Simulation summary

formula  space group  functional  result
monoclinic PdAu<sub>2</sub>Ga<sub>8</sub>  C2/m  DFT-r2SCAN  formation energy from the elements -0.16 eV/atom
orthorhombic MnSn<sub>2</sub>S<sub>4</sub>  Cmmm  DFT-r2SCAN  absolute local spin moment on Mn including SOC 4.18 Bohr magnetons